PbAsO3 (Fm-3m, cubic), pressure: 8 GPa
functional: HSE06@PBE
computed minimum direct band gap: 2.133 eV

VN (Fm-3m)
functional: PBE
formation energy: -0.93 eV atom⁻¹
experiment: formation enthalpy = -217.2 kJ/mol, or -1.126 eV/atom (298 K)

SnCdSSe (Pmm2, orthorhombic)
functional: LDA
remark: doubtful: the gap is so narrow that the bands may be crossed or inverted
computed band gap E_g: 0.02 eV

In4GaSbAs4 (I4mm, tetragonal)
functional: LDA
remark: doubtful: it relaxed to a cell whose proportions differ from the given one's by over 8%
mean atomic volume: 22.5 Å^3/atom

PbGe7 (Pmm2, orthorhombic)
functional: LDA
formation energy: 0.11 eV atom⁻¹

TiRuIrAl (P4mm, tetragonal), under uniaxial strain of -1.5% in the [001] direction
functional: PBEsol
average transverse strain: 0.423 %

MgZn3O4 (P3m1, trigonal), +1% biaxial strain parallel to (11-20)
functional: PBEsol
strain component in the direction normal to (11-20): -1.069 %

Sc2AlN3 (I4/mmm, tetragonal)
functional: SevenNet-l3i5 (machine-learned potential)
formation energy: -1.60 eV atom⁻¹

Y2ScAlN4 (Cm, monoclinic)
functional: PET-OMAD-S+D3(BJ) (machine-learned potential)
lowest optical phonon frequency at Γ (imaginary shown as negative): 159.4 1/cm

Pb6S3SeTe2 (P2/m), +3% biaxial strain in the (001) plane
functional: PET-OMat-S (machine-learned potential)
mean atomic volume: 31.1 Å^3/atom

27R-silicon carbide (R3m, rhombohedral), +3% biaxial strain parallel to (0001)
functional: LDA
directional harmonic mean hole mass ⟨1/m_h*⟩⁻¹: 0.541 mₑ
experiment: unstrained SiC (α, hexagonal, P63mc): hole mass = 1 m_e

SnYSbTe4, sheet
functional: revTPSS
m_e*: 0.23 mₑ

WMo2CrN4 (P3m1, trigonal), -1.5% biaxial strain parallel to (0001)
functional: PBE
remark: doubtful
strain component in the direction normal to (0001): 0.813 %

MnSi2 (manganese disilicide) (I4/mcm, tetragonal)
functional: LDA
formation energy: -0.33 eV atom⁻¹

TiCu (P4/nmm, tetragonal), -4.5% biaxial strain in (001), no Poisson relaxation
functional: PET-MAD-S 1.6 (machine-learned potential)
elastic strain energy: 55.16 meV atom⁻¹
mean in-plane normal stress in the tension-positive convention: -15.35 GPa

MoSeTe (P-6m2), +3.6% shear strain between [11-20] and [1-100]
functional: HSE06@PBE
computed band gap E_g: 0.89 eV